Simulation summary

When the Ru$_{\mathrm{Ca}}$ defect in K2NiF4-type Ca$_2$SiO$_4$ (1 in every 10 substituted) is calculated with r2SCAN, the total spin magnetic moment of the cell is 4 Bohr magnetons and the highest spin moment of any atom is 3.248 Bohr magnetons.
When the neutral V$_{\mathrm{Sb}}$ defect in K$_2$AuSb (potassium gold antimonide) (Cmcm, #63) (cell size N$_{atoms}$ = 32) is calculated with r2SCAN, the total spin magnetic moment of the cell is 1 Bohr magnetons and the highest spin moment of any atom is 0.041 Bohr magnetons.
We ran r2SCAN on the Cr$_{\mathrm{Ni}}$ defect in B2 Ni1 O6 V1 (R-3, #148) (1 in every 4 substituted) (remark: not the ground state) and found that its total spin magnetic moment of the cell is 14 Bohr magnetons and its highest spin moment of any atom is 2.620 Bohr magnetons.
We ran PBEsol on a neutral N vacancy (site 3 of 6) in Sc4In3AlN8 (Pmm2) (32-atom cell) (remark: doubtful) and found that its total spin magnetic moment of the cell is 0.125 Bohr magnetons and its highest spin moment of any atom is 0.015 Bohr magnetons.
We ran SOGGA on the neutral V$_{\mathrm{Cd}}$ defect in Al6 Cd4 O12 Te1 (I-43m, #217) (cell size N$_{atoms}$ = 46) (remark: doubtful: the moment doesn't fit the electron count, so bands are partly filled on this k-mesh) and found that its total spin magnetic moment of the cell is 0.814 Bohr magnetons and its highest spin moment of any atom is 0.116 Bohr magnetons.
We ran PBEsol+SOC on a vanadium-for-Ta substitution in TaTe$_4$ (tantalum telluride) (P4/mcc, #124) (1 in every 8 substituted) (remark: doubtful: the moment doesn't fit the electron count, so bands are partly filled on this k-mesh) and found that its total spin magnetic moment of the cell is 1.44 Bohr magnetons, its highest spin moment of any atom is 1.316 Bohr magnetons and its highest atom-resolved orbital moment m$_L$ in absolute value is 0.003 Bohr magnetons.
When a neutral Ta vacancy (next to 1 Ni and 3 Ru) in Ta2RuNiSi2 (R3m) (24-atom cell) is calculated with r2SCAN, the total spin magnetic moment of the cell is 0.926 Bohr magnetons and the highest spin moment of any atom is 0.171 Bohr magnetons.
We ran OFR2 on the S$_{\mathrm{N}}$ defect (next to 4 Sc) in ordered Sc$_{0.5}$Al$_{0.5}$N (R3m, #160) (1 in every 16 substituted) and found that its total spin magnetic moment of the cell is 1 Bohr magnetons and its highest spin moment of any atom is 0.165 Bohr magnetons.
When Ga substituting for Cd in Ag2CdSiS4 (Pmn21) (1 in 4) is calculated with LDA (remark: doubtful), the total spin magnetic moment of the cell is 0.360 Bohr magnetons and the highest spin moment of any atom is 0.084 Bohr magnetons.
When the Zn$_{\mathrm{Pt}}$ defect in 1T-PtS$_2$ (1 in every 9 substituted) is calculated with vdW-DF2 (remark: doubtful: the moment doesn't fit the electron count, so bands are partly filled on this k-mesh), the total spin magnetic moment of the cell is 0.591 Bohr magnetons and the highest spin moment of any atom is 0.065 Bohr magnetons.
When the Tl$_{\mathrm{Sn}}$ defect in RbSnCl$_3$ (rubidium tin chloride) (R-3, #148) (12.5% Tl doping) is calculated with r2SCAN, the total spin magnetic moment of the cell is 1 Bohr magnetons and the highest spin moment of any atom is 0.074 Bohr magnetons.
When the neutral V$_{\mathrm{Na}}$ defect in rhombohedral NaN$_3$ (cell size N$_{atoms}$ = 32) is calculated with r2SCAN+D3(BJ)-ATM, the total spin magnetic moment of the cell is 1 Bohr magnetons and the highest spin moment of any atom is 0.044 Bohr magnetons.